Computed values

Within r2SCAN+rVV10, a (100) slab of monoclinic Bi4 Ca3 Sr2 (space group P2<sub>1</sub>/c, no. 14) is found to have a surface energy of 0.69 J/m².

Within r2SCAN+rVV10, a (120) slab of orthorhombic O3 Sr1 (space group Aea2, no. 41) (remark: may be polar) is found to have a surface energy of 1.03 J/m².

Within r2SCAN, a (10-12) slab of hexagonal Al1 N3 Sr3 (space group P6<sub>3</sub>/m, no. 176) is found to have a surface energy of 0.77 J/m².

A (20-21) slab of hexagonal B1 Fe1 Ta1 (space group P-62m, no. 189) was studied in r2SCAN, where its surface energy equals 3.39 J/m².